Simulation summary

rev-vdW-DF2 run on CH3CC adsorbed on Al/Ir-terminated IrAl(110) (remark: this method missed its lab check) finished: formation energy w.r.t. CH₄(g) + H₂(g) = 3.28 eV